Formula & System & Method & Remark & Result \\
\hline
cleavage of the B–O bond in the borosilicate glass model cluster B(OH)$_2$–OSi(OH)$_3$ by aqueous F⁻ & explicit solvation by 6 further H2O, 1 mol dm⁻³ etchant, by an associative mechanism & ωB97M-V/C-PCM//B3LYP-D4 & this method missed its lab check & complexation free energy at 25 °C (reactant complex minus separated reactants) -3.6 kJ/mol; ΔG of TS1 for B-F bond formation at 25 °C with respect to the separate reactants 19.5 kJ/mol; ΔG of the adduct intermediate with respect to the separate reactants at 25 °C -15.1 kJ/mol; relative free energy of TS2 at 25 °C (B-O cleavage, separated reactants taken as zero) 42.2 kJ/mol; ΔG$_{PC}$ relative to isolated reactants (T = 25 °C) -0.9 kJ/mol \\
the aqueous cleavage of the Ga-O bond of GaCl2(H2O)-OGa(OH)2(H2O) (a cluster model of Ga2O3) by F⁻ & 3 further explicit waters, etchant at 1 mol/L, a path on which the metal first binds the new group & r2SCAN-D4/SMD//B3LYP-D4 & this method missed its lab check; includes the metal's uptake of water; the metal may hold too few waters; forms with a further bridge, which can be much lower, were left out & complexation free energy at 25 °C (reactant complex minus separated reactants) -15.9 kJ/mol; ΔG of TS1 for Ga-F bond formation at 25 °C with respect to the separate reactants 2.6 kJ/mol; ΔG(INT) relative to isolated reactants (bond unbroken, new metal-bound group other than H₂O, T = 25 °C) -27.5 kJ/mol; relative free energy of TS2 at 25 °C (Ga-O cleavage, separated reactants taken as zero) -3.0 kJ/mol; ΔG$_{PC}$ relative to isolated reactants (T = 25 °C) -19.1 kJ/mol \\
the aqueous cleavage of the Ga-As bond of Ga(OH)2(H2O)-AsH2 (a cluster model of GaAs) by HF & 6 further explicit waters, etchant at 1 mol/L, a path on which the metal first binds the new group & LC-ωPBE-D3(BJ)/SMD//B3LYP-D4 & this method missed its lab check; includes the metal's uptake of water; the metal may hold too few waters & complexation free energy at 25 °C (reactant complex minus separated reactants) -18.5 kJ/mol; ΔG of TS1 for Ga-F bond formation at 25 °C with respect to the separate reactants 18.4 kJ/mol; Gibbs free energy of the first intermediate (bond intact, new non-water ligand on the metal) relative to the separated reactants at 25 °C -24.1 kJ/mol; free energy at 25 °C of the second activated complex (2 hydrogen transfers) relative to the sum of the individual reactant free energies 34.1 kJ/mol; relative Gibbs energy ΔG of INT2 (bond uncleaved, incoming non-water group bound to the metal, 25 °C, separated reactants as zero) -0.7 kJ/mol; ΔG$_{PC}$ relative to isolated reactants (T = 25 °C) -19.0 kJ/mol \\
cleavage of the Ti–O bond by aqueous HF$_2$⁻ in the Ti(OH)$_3$-OTi(OH)$_3$ cluster model of TiO$_2$ & 6 added explicit waters, c(etchant) = 1 mol/L, via initial addition of the new group to the metal & ωB97M-V/C-PCM//B3LYP-D4 & this method missed its lab check; includes the metal's uptake of water; the metal may hold too few waters; forms with a further bridge, which can be much lower, were left out & complexation free energy at 25 °C (reactant complex minus separated reactants) -27.0 kJ/mol; ΔG of TS1 for Ti-F bond formation at 25 °C with respect to the separate reactants -14.1 kJ/mol; Gibbs free energy of the first intermediate (bond intact, new non-water ligand on the metal) relative to the separated reactants at 25 °C -40.1 kJ/mol; Gibbs energy of the Ti–F bond-forming transition state (TS2) at 25 °C measured from the reactants at infinite separation -19.0 kJ/mol; relative Gibbs energy ΔG of INT2 (bond uncleaved, incoming non-water group bound to the metal, 25 °C, separated reactants as zero) -66.1 kJ/mol; G$_{rel}$ of the 3rd TS (Ti-O bond-breaking step, T = 25 °C, zero at isolated reactants) -25.2 kJ/mol \\
Si–Si bond breaking by HF attack on SiF$_3$-SiH$_2$OH in water (cluster model for Si) & explicit solvation by 3 further H2O, 1 mol dm⁻³ etchant, by an associative mechanism & PBE0-D3(BJ)/SMD//B3LYP-D4 & this method missed its lab check & complexation free energy at 25 °C (reactant complex minus separated reactants) 18.1 kJ/mol; Gibbs energy of the first transition state relative to the separated reactants (Si-F forms, Si-O forms and H transfer, 25 °C) 58.7 kJ/mol; ΔG of the adduct intermediate with respect to the separate reactants at 25 °C 38.1 kJ/mol; Gibbs free energy of TS2 (Si–Si cleavage with 3 H transfers) relative to the separated reactants at 25 °C 98.7 kJ/mol; ΔG$_{PC}$ relative to isolated reactants (T = 25 °C) -104.8 kJ/mol \\
the aqueous cleavage of the Ti-O bond of Ti(OH)3-OTi(OH)3 (a cluster model of TiO2) by HF & 3 further explicit waters, etchant at 1 mol/L, a path on which the metal first binds the new group & LC-ωPBE-D3(BJ)/SMD//B3LYP-D4 & this method missed its lab check; includes the metal's uptake of water; the metal may hold too few waters; forms with a further bridge, which can be much lower, were left out & complexation free energy at 25 °C (reactant complex minus separated reactants) -2.9 kJ/mol; relative Gibbs energy of TS1 (Ti-F bond forming and H transfer, 25 °C, separated reactants taken as zero) 12.5 kJ/mol; ΔG(INT) relative to isolated reactants (bond unbroken, new metal-bound group other than H₂O, T = 25 °C) -33.4 kJ/mol; relative free energy of TS2 at 25 °C (Ti-O cleavage, separated reactants taken as zero) 3.9 kJ/mol; ΔG$_{PC}$ relative to isolated reactants (T = 25 °C) 0.3 kJ/mol \\
aqueous reaction of water with the SiGe model cluster GeH(SiH$_3$)$_2$-OH that breaks the Ge–O bond & associative reaction in pure water with 3 more waters included explicitly & ωB97M-V/C-PCM//B3LYP-D4 & this method missed its lab check & complexation free energy at 25 °C (reactant complex minus separated reactants) 16.3 kJ/mol; ΔG of the adduct intermediate with respect to the separate reactants at 25 °C 107.5 kJ/mol; ΔG$_{PC}$ relative to isolated reactants (T = 25 °C) 17.4 kJ/mol \\
cleavage of the Ge–Si bond by aqueous NH$_2$O⁻ in the GeH(SiH$_3$)(OH)-SiH$_3$ cluster model of SiGe & 3 extra explicit H2O, [etchant] = 1 M, direct route, no adduct & ωB97M-V/SMD//B3LYP-D4 & this method missed its lab check & complexation free energy at 25 °C (reactant complex minus separated reactants) 2.8 kJ/mol; ΔG(separated reactants → intermediate) at 25 °C, with the bond cleaved and a new substituent on the central atom 69.7 kJ/mol; Gibbs free energy change from the isolated reactants to the second transition state (hydrogen transfer) at 25 °C 82.0 kJ/mol; ΔG$_{PC}$ relative to isolated reactants (T = 25 °C) -9.5 kJ/mol \\
F⁻ attack on an AlF$_2$(H$_2$O)-OAl(OH)$_2$(H$_2$O) cluster representing Al$_2$O$_3$ with Al–O bond rupture in aqueous medium & 3 added explicit waters, c(etchant) = 1 mol/L, via initial addition of the new group to the metal & r2SCAN-D4/SMD//B3LYP-D4 & this method missed its lab check; includes the metal's uptake of water; the metal may hold too few waters; forms with a further bridge, which can be much lower, were left out & complexation free energy at 25 °C (reactant complex minus separated reactants) -35.8 kJ/mol; ΔG$_{PC}$ relative to isolated reactants (T = 25 °C) -47.8 kJ/mol \\
the aqueous cleavage of the Si-N bond of Si(OH)3-NHSiH3 (a cluster model of silicon nitride) by acid hydrolysis with H3O⁺ & no further explicit waters, etchant at 1 mol/L, associative path & ωB97M-V/C-PCM//B3LYP-D4 & this method missed its lab check; with so few waters the separated reactants lie too high, so the etchant seems too reactive & complexation free energy at 25 °C (reactant complex minus separated reactants) -53.3 kJ/mol; ΔG of the adduct intermediate with respect to the separate reactants at 25 °C -47.3 kJ/mol; relative free energy of TS2 at 25 °C (Si-N cleavage, separated reactants taken as zero) 4.5 kJ/mol; ΔG$_{PC}$ relative to isolated reactants (T = 25 °C) -118.6 kJ/mol \\
oxidation of Ge(SiH$_3$)(OH)F–SiH$_3$ (SiGe model cluster) at the Ge–Si bond by CH3COOOH(aq) & explicit solvation by 3 extra waters, 1 molar etchant, oxidation in more than one elementary step & ωB97M-V/C-PCM//B3LYP-D4 & this method missed its lab check & complexation free energy at 25 °C (reactant complex minus separated reactants) 26.6 kJ/mol; G$_{rel}$ of the 1st TS (Si–O formation with 3-fold H transfer, 25 °C, separated reactants as reference) 78.7 kJ/mol; Gibbs energy of the uncleaved intermediate referenced to infinitely separated reactants at 25 °C 43.2 kJ/mol; Gibbs energy of the second transition state relative to the separated reactants (Ge-O forms, Ge-Si breaks, O-O breaks and 2 H transfers, 25 °C) 75.0 kJ/mol; ΔG$_{PC}$ relative to isolated reactants (T = 25 °C) -446.4 kJ/mol \\
aqueous cleavage of the Sn-O bond of Sn(CH$_3$)(OH)$_2$-OSn(OH)$_2$CH$_3$ (a cluster model of a tin-oxo resist) by HF$_2$⁻ & 3 added explicit waters, c(etchant) = 1 mol/L, via initial addition of the new group to the metal & r2SCAN-D4/SMD//B3LYP-D4 & this method missed its lab check; includes the metal's uptake of water; the metal may hold too few waters; forms with a further bridge, which can be much lower, were left out & complexation free energy at 25 °C (reactant complex minus separated reactants) -18.9 kJ/mol; Gibbs free energy of the first intermediate (bond intact, new non-water ligand on the metal) relative to the separated reactants at 25 °C -48.0 kJ/mol; Gibbs energy of the Sn–F bond-forming transition state (TS2) at 25 °C measured from the reactants at infinite separation -27.4 kJ/mol; relative Gibbs energy ΔG of INT2 (bond uncleaved, incoming non-water group bound to the metal, 25 °C, separated reactants as zero) -76.8 kJ/mol; G$_{rel}$ of the 3rd TS (Sn-O bond-breaking step, T = 25 °C, zero at isolated reactants) -42.9 kJ/mol; ΔG$_{PC}$ relative to isolated reactants (T = 25 °C) -58.1 kJ/mol \\
aqueous cleavage of the Si-Sb bond of SiH2(OH)-SbH2 (a cluster model of antimony-doped silicon) by HF2⁻ with NH4⁺ & associative mechanism, 3 additional explicit waters, preformed etchant complex at 1 mol/L & LC-ωPBE-D3(BJ)/SMD//B3LYP-D4 & this method missed its lab check & complexation free energy at 25 °C (reactant complex minus separated reactants) 21.7 kJ/mol; ΔG of TS1 for Si-F bond formation at 25 °C with respect to the separate reactants 47.6 kJ/mol; Gibbs free energy of the first intermediate (adduct) relative to the separated reactants at 25 °C 34.7 kJ/mol; relative free energy of TS2 at 25 °C (Si-Sb cleavage, separated reactants taken as zero) 43.6 kJ/mol; G$_{rel}$ of intermediate 2 after bond scission and attachment of a new group to the center (25 °C, reference: separated reactants) 34.4 kJ/mol; ΔG$_{PC}$ relative to isolated reactants (T = 25 °C) -69.9 kJ/mol \\
the aqueous cleavage of the Si-Si bond of Si(OH)3-SiH2F (a cluster model of silicon) by OH⁻ & 3 further explicit waters, etchant at 1 mol/L, associative path & PBE0-D3(BJ)/SMD//B3LYP-D4 & this method missed its lab check & complexation free energy at 25 °C (reactant complex minus separated reactants) -22.8 kJ/mol; relative Gibbs energy of TS1 (Si-O bond forming and H transfer, 25 °C, separated reactants taken as zero) 30.6 kJ/mol; Gibbs free energy of the first intermediate (adduct) relative to the separated reactants at 25 °C 8.1 kJ/mol; free energy of the Si–Si cleavage transition state TS2 at 25 °C relative to the reactants at infinite separation 27.2 kJ/mol; G$_{rel}$ of intermediate 2 after bond scission and attachment of a new group to the center (25 °C, reference: separated reactants) -21.8 kJ/mol; relative Gibbs energy of the third transition state (hydrogen transfer, 25 °C, separated reactants = 0) -20.9 kJ/mol \\
aqueous-phase rupture of the Si-H bond of the Si model Si(SiH$_3$)$_2$(OH)-H by F⁻ accompanied by NH$_4$⁺ & associative mechanism, 3 additional explicit waters, preformed etchant complex at 1 mol/L & ωB97M-V/C-PCM//B3LYP-D4 & this method missed its lab check & complexation free energy at 25 °C (reactant complex minus separated reactants) 18.0 kJ/mol; ΔG of TS1 for Si-F bond formation at 25 °C with respect to the separate reactants 35.8 kJ/mol; ΔG of the adduct intermediate with respect to the separate reactants at 25 °C 33.6 kJ/mol; G$_{rel}$ of the second TS (Si–H bond rupture with H transfer, 25 °C, zero at the isolated reactants) 66.6 kJ/mol; ΔG$_{PC}$ relative to isolated reactants (T = 25 °C) -52.0 kJ/mol \\
the aqueous oxidation of the Ge-Si bond of Ge(OH)3-SiH3 (a cluster model of SiGe) by H2O2 with F⁻ & 3 further explicit waters, etchant at 1 mol/L, its parts already together, multistep oxidation & ωB97M-V/C-PCM//B3LYP-D4 & this method missed its lab check & complexation free energy at 25 °C (reactant complex minus separated reactants) 1.5 kJ/mol; ΔG of TS1 for Si-F bond formation at 25 °C with respect to the separate reactants 26.3 kJ/mol; G(INT1) − G(separated reactants) at 25 °C with the bond intact 10.1 kJ/mol; relative free energy of TS2 at 25 °C (Ge-Si cleavage, separated reactants taken as zero) 15.1 kJ/mol; G$_{rel}$ of Int2 (bond cleaved without replacement, T = 25 °C, isolated reactants as zero) -33.9 kJ/mol; relative Gibbs energy of TS3 at 25 °C (Si-O bond formation and H transfer, separated reactants = 0) -18.3 kJ/mol \\
the aqueous cleavage of the Si-C bond of SiF3-CH=CH2 (a cluster model of a low-k film, as made or after a plasma) by HF & 3 further explicit waters, etchant at 1 mol/L, associative path & ωB97M-V/SMD//B3LYP-D4 & this method missed its lab check & complexation free energy at 25 °C (reactant complex minus separated reactants) 32.4 kJ/mol; ΔG of the adduct intermediate with respect to the separate reactants at 25 °C 13.0 kJ/mol; Gibbs free energy change from the separate reactants to transition state 2 (Si–C bond rupture with 2 H transfers) at 25 °C 106.6 kJ/mol; ΔG$_{PC}$ relative to isolated reactants (T = 25 °C) -78.4 kJ/mol \\
OH⁻-induced rupture of the Ge–Ge bond in the model germanium cluster Ge(GeH$_3$)$_2$(OH)-GeH$_3$ in water with N(CH$_3$)$_4$⁺ present & extra explicit H2O: 3, etchant: 1 mol/L, preassociated, pathway: direct, no adduct & r2SCAN-D4/SMD//B3LYP-D4 & this method missed its lab check & complexation free energy at 25 °C (reactant complex minus separated reactants) -3.1 kJ/mol; ΔG(separated reactants → intermediate) at 25 °C, with the bond cleaved and a new substituent on the central atom 49.0 kJ/mol; Gibbs free energy change from the isolated reactants to the second transition state (hydrogen transfer) at 25 °C 63.4 kJ/mol; ΔG$_{PC}$ relative to isolated reactants (T = 25 °C) 10.7 kJ/mol \\
Si(SiH$_3$)$_3$-H + HO$_2$⁻ reaction (aqueous Si-H oxidation, cluster model of Si) & concerted oxidation with 6 additional explicit waters, etchant concentration 1 mol L⁻¹ & LC-ωPBE-D3(BJ)/SMD//B3LYP-D4 & this method missed its lab check & complexation free energy at 25 °C (reactant complex minus separated reactants) 15.7 kJ/mol; G(TS) − G(separated reactants) at 25 °C for forming Si-O and H-O while breaking Si-H and O-O 131.9 kJ/mol; ΔG$_{PC}$ relative to isolated reactants (T = 25 °C) -395.4 kJ/mol \\
HF-induced splitting of Ge(OH)F$_2$-SiH$_3$ (SiGe model cluster) at its Ge–Si bond under aqueous conditions & explicit solvation by 3 further H2O, 1 mol dm⁻³ etchant, by an associative mechanism & LC-ωPBE-D3(BJ)/SMD//B3LYP-D4 & this method missed its lab check & complexation free energy at 25 °C (reactant complex minus separated reactants) 26.4 kJ/mol; ΔG of the adduct intermediate with respect to the separate reactants at 25 °C 22.3 kJ/mol; ΔG‡ of the second TS (Ge–Si scission with H transfer, 25 °C) measured from the separated reactants 194.6 kJ/mol; ΔG$_{PC}$ relative to isolated reactants (T = 25 °C) 6.4 kJ/mol \\
acid hydrolysis by H$_3$O⁺ of the Si–H bond of the silicon model cluster Si(SiH$_3$)$_2$(OH)–H in water & 3 extra explicit H2O, [etchant] = 1 M, direct route, no adduct & DLPNO-CCSD(T)/CBS//B3LYP-D4 plus ωB97M-V/SMD solvation & this method missed its lab check; probably too high, as the hydronium must stay beside the bond & complexation free energy at 25 °C (reactant complex minus separated reactants) 30.6 kJ/mol; Gibbs energy of activation Δ‡G from separated reactants (silicon–oxygen bond formation, silicon–hydrogen bond cleavage and 2 hydrogen transfers, T = 25 °C) 125.0 kJ/mol; ΔG$_{PC}$ relative to isolated reactants (T = 25 °C) -30.7 kJ/mol \\
the aqueous cleavage of the Si-Si bond of SiH-Si at a corner of a ten-atom cage cut from silicon and capped with H, as on a (111) face (a cluster model of silicon) by OH⁻ & 3 further explicit waters, etchant at 1 mol/L, associative path & LC-ωPBE-D3(BJ)/SMD//B3LYP-D4 & this method missed its lab check & complexation free energy at 25 °C (reactant complex minus separated reactants) 30.2 kJ/mol; ΔG of TS1 for Si-O bond formation at 25 °C with respect to the separate reactants 64.5 kJ/mol; Gibbs free energy of the first intermediate (adduct) relative to the separated reactants at 25 °C 48.5 kJ/mol; G$_{rel}$ of intermediate 2 after bond scission and attachment of a new group to the center (25 °C, reference: separated reactants) 47.8 kJ/mol; relative Gibbs energy of the third transition state (hydrogen transfer, 25 °C, separated reactants = 0) 76.2 kJ/mol; ΔG$_{PC}$ relative to isolated reactants (T = 25 °C) -32.6 kJ/mol \\
the aqueous cleavage of the Al-O bond of Al(OH)F(H2O)-OAl(OH)2(H2O) (a cluster model of Al2O3) by H2O2 (keeping its O-O bond) & 3 further explicit waters, etchant at 1 mol/L, a path on which the metal first binds the new group & r2SCAN-D4/SMD//B3LYP-D4 & this method missed its lab check; includes the metal's uptake of water; the metal may hold too few waters; forms with a further bridge, which can be much lower, were left out & complexation free energy at 25 °C (reactant complex minus separated reactants) -35.5 kJ/mol \\
aqueous cleavage of the Si-O bond of SiF-O at a corner of the cage Si4O6, whose other corners bear H (a cluster model of SiO2) by water (helped by H3PO4) & explicit solvation by 3 further H2O, 1 mol dm⁻³ etchant, by an associative mechanism & PBE0-D3(BJ)/SMD//B3LYP-D4 & this method missed its lab check & complexation free energy at 25 °C (reactant complex minus separated reactants) 24.0 kJ/mol; ΔG of TS1 for Si-O bond formation at 25 °C with respect to the separate reactants 36.2 kJ/mol; Gibbs free energy of the first intermediate (adduct) relative to the separated reactants at 25 °C 21.2 kJ/mol; free energy at 25 °C of the second activated complex (2 hydrogen transfers) relative to the sum of the individual reactant free energies 33.3 kJ/mol; ΔG of the second intermediate vs. separated reactants (adduct, 25 °C) 20.8 kJ/mol; relative Gibbs energy of TS3 (Si-O scission and H transfer, 25 °C, separated reactants = 0) 20.6 kJ/mol \\
the aqueous cleavage of the Si-Si bond of SiH(SiH3)2-SiH3 (a cluster model of silicon) by HF2⁻ & 2 further explicit waters, etchant at 1 mol/L, associative path & ωB97M-V/SMD//B3LYP-D4 & this method missed its lab check & complexation free energy at 25 °C (reactant complex minus separated reactants) 29.9 kJ/mol; ΔG of TS1 for Si-F bond formation at 25 °C with respect to the separate reactants 72.8 kJ/mol; Gibbs free energy of the first intermediate (adduct) relative to the separated reactants at 25 °C 65.9 kJ/mol; free energy of the Si–Si cleavage transition state TS2 at 25 °C relative to the reactants at infinite separation 102.5 kJ/mol; G$_{rel}$ of intermediate 2 after bond scission and attachment of a new group to the center (25 °C, reference: separated reactants) 101.4 kJ/mol; relative Gibbs energy of the third transition state (hydrogen transfer, 25 °C, separated reactants = 0) 103.1 kJ/mol \\
acid hydrolysis of the W–O bond in the WO$_3$ cluster model WO$_2$(OH)-OWO$_2$OH by aqueous H$_3$O⁺ & 3 additional explicit water molecules, 1 M etchant, hydrolysis & ωB97M-V/SMD//B3LYP-D4 & this method missed its lab check; includes the metal's uptake of water; the metal may hold too few waters; forms with a further bridge, which can be much lower, were left out & complexation free energy at 25 °C (reactant complex minus separated reactants) -19.3 kJ/mol; ΔG‡ (W–O cleavage, 25 °C, vs. separated reactants) 23.9 kJ/mol; ΔG$_{PC}$ relative to isolated reactants (T = 25 °C) 9.9 kJ/mol \\
aqueous reaction of water with the SiBN model cluster SiF$_3$-NHBH$_2$ that breaks the Si–N bond & associative reaction in pure water with 3 more waters included explicitly & ωB97M-V/C-PCM//B3LYP-D4 & this method missed its lab check & complexation free energy at 25 °C (reactant complex minus separated reactants) 26.2 kJ/mol; Gibbs free energy of the first intermediate (adduct) relative to the separated reactants at 25 °C 12.2 kJ/mol; free energy at 25 °C of the second activated complex (3 hydrogen transfers) relative to the sum of the individual reactant free energies 60.4 kJ/mol; ΔG of the second intermediate vs. separated reactants (adduct, 25 °C) 19.5 kJ/mol; ΔG$_{PC}$ relative to isolated reactants (T = 25 °C) -28.3 kJ/mol \\
aqueous peracetic acid oxidation of Si–H in Si(SiH$_3$)$_2$(OH)-H with HF present, a cluster model of Si & multi-step oxidation pathway, 3 extra explicit waters, 1 mol L⁻¹ pre-associated etchant & ωB97M-V/C-PCM//B3LYP-D4 & this method missed its lab check & complexation free energy at 25 °C (reactant complex minus separated reactants) 21.3 kJ/mol; Gibbs free energy of the first intermediate (adduct) relative to the separated reactants at 25 °C 65.4 kJ/mol; free energy at 25 °C of the second activated complex (4 hydrogen transfers) relative to the sum of the individual reactant free energies 70.8 kJ/mol; ΔG of the second intermediate vs. separated reactants (adduct, 25 °C) 36.0 kJ/mol; Gibbs energy of the third transition state relative to the separated reactants (H-O forms, Si-H breaks, O-O breaks and 3 H transfers, 25 °C) 107.2 kJ/mol; ΔG$_{PC}$ relative to isolated reactants (T = 25 °C) -437.3 kJ/mol \\
aqueous etch step in which OH⁻ breaks the Si-O bond of the Si(C$_2$H$_5$)(CH$_3$)$_2$-OSiH$_3$ cluster (a model for a silylated oxide or low-k layer) & explicit solvation by 3 further H2O, 1 mol dm⁻³ etchant, by an associative mechanism & LC-ωPBE-D3(BJ)/SMD//B3LYP-D4 & this method missed its lab check & complexation free energy at 25 °C (reactant complex minus separated reactants) 33.4 kJ/mol; ΔG of TS1 for Si-O bond formation at 25 °C with respect to the separate reactants 79.7 kJ/mol; ΔG of the adduct intermediate with respect to the separate reactants at 25 °C 75.9 kJ/mol; relative free energy of TS2 at 25 °C (Si-O cleavage, separated reactants taken as zero) 79.9 kJ/mol; ΔG$_{PC}$ relative to isolated reactants (T = 25 °C) 6.5 kJ/mol \\
aqueous cleavage of the Si-Si bond of SiH(OH)-Si on an edge of a ten-atom silicon cage capped with H, as on a (100) face (a cluster model of silicon), by F⁻ with NH$_4$⁺ & associative mechanism, 3 additional explicit waters, preformed etchant complex at 1 mol/L & LC-ωPBE-D3(BJ)/SMD//B3LYP-D4 & this method missed its lab check & complexation free energy at 25 °C (reactant complex minus separated reactants) 14.7 kJ/mol; ΔG of TS1 for Si-F bond formation at 25 °C with respect to the separate reactants 49.6 kJ/mol; Gibbs free energy of the first intermediate (adduct) relative to the separated reactants at 25 °C 37.0 kJ/mol; free energy of the Si–Si cleavage transition state TS2 at 25 °C relative to the reactants at infinite separation 68.0 kJ/mol; G$_{rel}$ of intermediate 2 after bond scission and attachment of a new group to the center (25 °C, reference: separated reactants) 58.7 kJ/mol; relative Gibbs energy of the third transition state (hydrogen transfer, 25 °C, separated reactants = 0) 60.2 kJ/mol \\
cleavage of the In–N bond by aqueous OH⁻ in the In(OH)$_2$(H$_2$O)-NHIn(OH)$_2$(H$_2$O) cluster model of InN & 3 additional explicit water molecules, 1 M etchant, hydrolysis & ωB97M-V/SMD//B3LYP-D4 & this method missed its lab check; includes the metal's uptake of water; the metal may hold too few waters; forms with a further bridge, which can be much lower, were left out & complexation free energy at 25 °C (reactant complex minus separated reactants) -57.3 kJ/mol; ΔG$_{TS}$ (relative to separated reactants, In-N breaking, H transfer, T = 25 °C) 3.5 kJ/mol; ΔG$_{PC}$ relative to isolated reactants (T = 25 °C) -67.5 kJ/mol \\
the aqueous cleavage of the Ge-O bond of Ge(OH)3-OGe(OH)3 (a cluster model of GeO2) by water & 1 further explicit water, in pure water, associative path & PBE0-D3(BJ)/SMD//B3LYP-D4 & this method missed its lab check & complexation free energy at 25 °C (reactant complex minus separated reactants) 5.1 kJ/mol; ΔG of the adduct intermediate with respect to the separate reactants at 25 °C 32.1 kJ/mol; ΔG‡ of TS2 (Ge–O scission with 2 H transfers, 25 °C) measured from the separated reactants 68.4 kJ/mol; ΔG$_{PC}$ relative to isolated reactants (T = 25 °C) 11.6 kJ/mol \\